First-principles data

ZnThN2 (Pmmn) by PET-OMat-S+D3(BJ) (machine-learned potential) -> volume 15 Å3/atom
IrSbTe (Pmn2_1) by HSE06 -> volume 23 Å3/atom